First-principles data

We ran r2SCAN+rVV10 on tetrakis(dimethylamido)hafnium adsorbed on a full inhibitor layer of pivalic acid (bound by tBuCOOH + OH* → C5H9O2* + H2O; 2.8 per nm²), less one molecule per cell, on amorphous SiO2 with 4.1 OH/nm² (1.45 nm² cell) (remark: one patch of a glass that a learned potential made; the slab has a lower form) and found that its shortest distance from the molecule's H to the surface's Si is 3.09 Å, its height of the precursor's Hf above the undisturbed layer's top heavy atom is -0.3 Å and its net Bader charge of the adsorbed molecule is 0.03 e.